Computed values

YAu4Ag2 in I4/mmm, +2% biaxial strain in the (001) plane, other dimensions held by DFT (r2SCAN) → ⟨dNN⟩ 2.840 Å, minimum first-shell distance around Au 2.852 Å, maximum distance from Au to its first-shell neighbors 3.354 Å
Y4CoNi3Sn2 in Cm, -1.5% biaxial strain in the (010) plane, other dimensions held by DFT (r2SCAN) → ⟨dNN⟩ 2.597 Å, minimum first-shell distance around Sn 2.700 Å, maximum distance from Sn to its first-shell neighbors 2.723 Å
Ga8TeSe4S3 in P3m1, -2.4% biaxial strain in the (0001) plane, other dimensions held by HSE06+D3 → ⟨dNN⟩ 2.403 Å, minimum first-shell distance around Te 2.557 Å, maximum distance from Te to its first-shell neighbors 2.557 Å
Fe3Pt2 in P-3m1, on the lattice of Fe3Ni2 by DFT (PBEsol) → ⟨dNN⟩ 2.287 Å, mean Pt-site bond distance (CN = 11) 2.474 Å
HfZr2NiSi4 in Pm, -2.25% biaxial strain in the (010) plane, other dimensions held by DFT (r2SCAN) → ⟨dNN⟩ 2.452 Å, minimum first-shell distance around Si 2.244 Å, maximum distance from Si to its first-shell neighbors 3.114 Å
HfZrPtS6 in P3m1, on the lattice of HfTiPtS6 by r2SCAN+D3(BJ) → ⟨dNN⟩ 2.474 Å, mean Zr-site bond distance (CN = 6) 2.531 Å
Pd6IrPt in P4/mmm by DFT (r2SCAN) → ⟨dNN⟩ 2.738 Å, lattice constant a 3.918 Å, unit cell dimension c 7.748 Å, mean Pd-site bond distance (CN = 12) 2.760 Å
ZnSe (zinc selenide) in P63mc, -2.4% uniaxial strain along [11-20], other dimensions held by DFT (PBEsol) → ⟨dNN⟩ 2.417 Å, minimum first-shell distance around Se 2.416 Å, maximum distance from Se to its first-shell neighbors 2.429 Å
CsCl-type rhodium aluminide, +2% biaxial strain in the (110) plane, other dimensions held by DFT (r2SCAN) → ⟨dNN⟩ 2.596 Å, minimum first-shell distance around Al 2.596 Å, maximum distance from Al to its first-shell neighbors 2.630 Å
AlGa4NP4 in R3m, -4.5% biaxial strain in the (0001) plane, other dimensions held by hybrid DFT (HSE06) → ⟨dNN⟩ 2.171 Å, minimum first-shell distance around P 2.244 Å, maximum distance from P to its first-shell neighbors 2.313 Å
CdO (cadmium oxide) in Fm-3m, +2.25% uniaxial strain along [001], other dimensions held by DFT (r2SCAN) → ⟨dNN⟩ 2.362 Å, minimum first-shell distance around Cd 2.362 Å, maximum distance from Cd to its first-shell neighbors 2.415 Å
Cu3Ag2In in C2, on the lattice of Ag2Au3In by DFT (PBEsol) → ⟨dNN⟩ 2.796 Å, mean Cu-site bond distance (CN = 12) 2.908 Å
Cu5Al4 in I4/mmm, -3% uniaxial strain along [100], other dimensions held by DFT (r2SCAN) → ⟨dNN⟩ 2.498 Å, minimum first-shell distance around Cu 2.449 Å, maximum distance from Cu to its first-shell neighbors 2.624 Å
Lu4CSe3 in Cmmm, on the lattice of Lu4CS3 by DFT (r2SCAN) → ⟨dNN⟩ 2.526 Å, mean Se-site bond distance (CN = 6) 2.733 Å
MnFe2Co4Pt2 in P3m1, +2% biaxial strain in the (0001) plane, other dimensions held by DFT (PBEsol) → ⟨dNN⟩ 2.489 Å, minimum first-shell distance around Fe 2.422 Å, maximum distance from Fe to its first-shell neighbors 2.669 Å
NbS2 (niobium disulfide) in R-3m, +4.5% uniaxial strain along [1-100], other dimensions held by r2SCAN+D3(BJ) → ⟨dNN⟩ 2.482 Å, minimum first-shell distance around S 2.482 Å, maximum distance from S to its first-shell neighbors 2.502 Å
In2HfSiO7 in Cm, +1.6% uniaxial strain along [001], other dimensions held by hybrid DFT (HSE06) → ⟨dNN⟩ 1.832 Å, minimum first-shell distance around In 2.049 Å, maximum distance from In to its first-shell neighbors 2.529 Å
Sc4PtAu2Ga in R-3m, on the lattice of Sc4PtCu2Ga by DFT (r2SCAN) → ⟨dNN⟩ 2.783 Å, mean Au-site bond distance (CN = 14) 3.031 Å
MgLaNi2Al2 in P-3m1, on the lattice of MgLaNi2Ga2 by DFT (r2SCAN) → ⟨dNN⟩ 2.594 Å, mean Al-site bond distance (CN = 4) 2.447 Å
Rh2RuAl4 in R3m, +2% biaxial strain in the (0001) plane, other dimensions held by DFT (r2SCAN) → ⟨dNN⟩ 2.557 Å, minimum first-shell distance around Al 2.549 Å, maximum distance from Al to its first-shell neighbors 2.904 Å
TaNb2Co8Al in R3m, +1% uniaxial strain along [0001], other dimensions held by DFT (PBEsol) → ⟨dNN⟩ 2.451 Å, minimum first-shell distance around Al 2.725 Å, maximum distance from Al to its first-shell neighbors 2.858 Å
Ge2Ga2Te5 in P-3m1, +1% biaxial strain in the (0001) plane, other dimensions held by r2SCAN+rVV10 → ⟨dNN⟩ 2.828 Å, minimum first-shell distance around Ge 2.895 Å, maximum distance from Ge to its first-shell neighbors 2.961 Å
Fe2NiB in Pnma, +1.5% shear strain between [001] and [100] by DFT (PBEsol) → ⟨dNN⟩ 2.035 Å, minimum first-shell distance around B 2.003 Å, maximum distance from B to its first-shell neighbors 2.225 Å
Ca2In6SiGe in Amm2 by DFT (r2SCAN) → ⟨dNN⟩ 2.863 Å, lattice constant a 6.967 Å, cell parameter along the b axis 6.852 Å, unit cell dimension c 11.08 Å, avg. 1NN shell distance (In site) 2.855 Å